Calculated properties

| crystal | symmetry | case | functional | remark | result |
|---|---|---|---|---|---|
| MgZn7Se8 | F-43m | Co on Mg's site, an ordered alloy | r2SCAN with HSE06 band edges | such peaks were too low in GaN; this method missed its lab check on levels | Eem (radiative h⁺ capture, initial charge -1) 2.16 eV |
| amorphous In-Ga-O with In:Ga = 1:5 | - | Ga atom (neighbours O at 1.85, 1.86, 1.90 and 2.21 Å; H at 1.67 Å; nearest metal Ga at 2.94 Å; 1.67 Å from the defect) at an O vacancy holding two H (charge 0; as two H on metals; the missing O was bonded to 3 Ga; nearest metals Ga at 1.9 Å, Ga at 1.9 Å, Ga at 2.1 Å, Ga at 3.1 Å and Ga at 3.6 Å) | LAK ΔSCF on r2SCAN geometries | not checked against measurements; a learned potential made the glass | ΔEB(Ga 2p) with respect to the pristine-film Ga average -0.19 eV |
| reaction AlCl* → Al* + Cl* on Al/Cu-terminated θ-CuAl2(101) | - | - | rev-vdW-DF2 | this method missed its lab check | ETS − EIS, with the adsorbed reactant as initial state 0.39 eV; ETS − E(gas-phase reactant) -1.51 eV |
| amorphous Ga-Zn oxide (Ga:Zn = 1:2) | - | O atom (bonded to 3 Zn; 3.07 Å from the defect) at interstitial H (charge -1; as H on metal; nearest metals Zn at 1.7 Å, Zn at 1.8 Å, Zn at 2.7 Å, Zn at 3.0 Å and Zn at 3.3 Å) | LAK on r2SCAN geometries | such values missed their lab check; a learned potential made the glass; usually not the lowest form at this charge; includes a lasting rearrangement of the glass | nuclear quadrupole coupling constant C_Q of ¹⁷O 4.50 MHz |
| amorphous In-Zn-O with In:Zn = 1:2 | - | O atom (neighbours Zn at 1.90 Å (which has 4 O), Zn at 1.91 Å (4 O), Zn at 1.92 Å (4 O); 2.16 Å from the defect) at an O vacancy (charge 0; the missing O was bonded to 2 In and 2 Zn; nearest metals Zn at 2.1 Å, Zn at 2.2 Å, In at 2.3 Å, In at 2.6 Å and Zn at 3.3 Å), 1 eV broadening, energy scale calibrated to ZnO's measured peak | r2SCAN with a full core hole | such values missed their lab check; a learned potential made the glass | O K-edge onset energy (σ = 0.25 Mb) 531.33 eV; absorption-weighted mean photon energy ⟨E⟩ at the O K edge from 528 to 548 eV 538.67 eV; energy position of peak 1 of 3 in the O K-edge X-ray absorption near-edge structure 533.4 eV; hν at the 2nd of 3 O K-edge absorption maxima 536.1 eV; position of the 3rd of 3 oxygen K-edge X-ray absorption peaks 538.2 eV |
| HfC | Fm-3m | (111) surface, 16.1 Å slab, with a stepped cut in a cell of 6.56 × 6.56 Å at 60°, on one of the slab's two faces, for the C atom 0.21 Å below the outermost atom | DFT (r2SCAN) | r2SCAN probably overstates the clean faces' magnetism; may depend on the slab's thickness | Bader charge -0.41 e; closest C–C separation 1.304 Å; on-site magnetic moment m 0.02 μB |
| hydroxylated monoclinic HfO2(-111), with 2.3 terminal OH and 2.3 bridging OH per nm² | - | surface Hf atom (bonded to 6 O, and to F of the adsorbate; 1.6 Å below the adsorbate-free surface's top heavy atom) beside intact adsorbed SiMe3F, coverage 0.76 per nm² | HSE06 ΔSCF on r2SCAN+rVV10 geometries | its lab check passed, but had no case like this; at best metastable, as a reacted form is lower; less sure for a transition metal in a compound | binding energy offset of the hafnium 4f7/2 photoemission peak from the substrate's own peak 0.39 eV |
| an extra F atom in amorphous Mo2C | - | mean over cells, no tunneling | RPBE + harmonic transition-state theory on rescaled r2SCAN geometries and vibrations | not checked against measurements; a site's energy may be too low, if the glass itself settled; a most stable site has a host atom moved to another place, and a lower one may have been missed; an unconverged hop may be higher; for H in metallic glasses such barriers are mostly above the measured ones; a learned potential made the glass; may be off by several orders of magnitude | base-10 logarithm of the diffusivity in m²/s at 25 °C -43.0; base-10 logarithm of the diffusivity in m²/s at 100 °C -35.7 |
| wurtzite AlN | - | Ca–Ca defect pair (Ca_{Al}–Ca_{Al}), charge +1, spin 3/2, about C1 symmetry, nucleus: Ca with 5 N at 2.16 to 2.73 Å, part of the defect, 2.28 Å from the atom with the most spin | PBEsol on HSE06 geometries | the ground state is unsure; the isotropic part lacks core polarization | a_iso for calcium-43 1.90 MHz; anisotropic ⁴³Ca hyperfine constant b (A∥ = a + 2b) -2.82 MHz |
| amorphous SiO2 between Mo(110) electrodes with 1.8 more O per nm² | - | Si atom (bonded to 3 O at 1.64 to 1.70 Å and 1 N at 1.74 Å; bonded to the added N; 3.0 Å into the amorphous SiO2 from the electrode's outer plane) at N on O's site (1.5 Å outside the electrode's outer plane) in a stack | DFT (r2SCAN) | one small model of the interface; the stack has a lower, rebuilt form | ground-state atoms-in-molecules (AIM) charge on Si 3.26 e; electron gain on the core-hole atom in bands within about 1 eV of the Fermi level 0.03 |
| amorphous Ga-Zn-O with Ga:Zn = 2:1 | - | Ga atom (with a share of the trapped electrons; neighbours O at 1.91, 1.93 and 1.94 Å; nearest metal Zn at 2.37 Å; 4.08 Å from the defect) at an O vacancy holding one H (charge -1; as H on metal; the missing O was bonded to 2 Ga and 2 Zn; nearest metals Ga at 1.6 Å, Ga at 2.1 Å, Zn at 2.4 Å, Zn at 3.3 Å and Zn at 3.4 Å) | LAK ΔSCF on r2SCAN geometries | not checked against measurements; a learned potential made the glass; metals trap two of the electrons; includes a lasting rearrangement of the glass; without the cell's charged background, about 0.2 eV higher per unit of positive charge | ΔEB(Ga 2p) with respect to the pristine-film Ga average -1.02 eV |
| bilayer of HfSSe (S-Hf-Se from the bottom) in AbC BcA stacking | - | sites lettered from the bottom, anions in capitals | DFT-LDA | not checked against measurements | valence band maximum with respect to the top-surface vacuum level -5.813 eV; conduction band minimum relative to the top vacuum level -5.497 eV |
| clean Al(111) | - | ordered monolayer of the sulfonic acid C18H38O3S (R-SO3H → RSO3* + ½ H2, R = octadecyl), 4.84 molecules per nm², 1 per cell | r2SCAN+rVV10 on rev-vdW-DF2 geometries | not checked against measurements | bare-substrate work function 4.21 eV |
| one adsorbed Ir atom on the bare (110) surface of InP | - | - | r2SCAN+rVV10 | this method missed its lab check on barriers; the adatom is metastable, as it's lower once it enters or rearranges the surface; it may sink or react before it hops; it lies within the top layers, so is no ordinary adatom; probably depends on the cell's size | adatom migration barrier for hopping in the most favourable direction 0.467 eV |
| vapor-phase SiF₂ insertion into a bond of SiH₂I₂ producing SiHF₂SiHI₂ | - | - | ωB97X-D3(BJ) | - | length of the first reactant's silicon–hydrogen bond undergoing reaction 1.48 Å; MBO(Si–H) for the reacting bond in the first reactant 0.94; Hirshfeld charge q_Si in reactant 1 0.24 e |
| perovskite PbTiO₃:Zr (4 Zr_Ti per 8 f.u.) | - | one quasi-random cell, stress-free, space group Cc | r2SCAN+rVV10 | not checked against measurements | max. O displacement from ideal site 0.34 Å |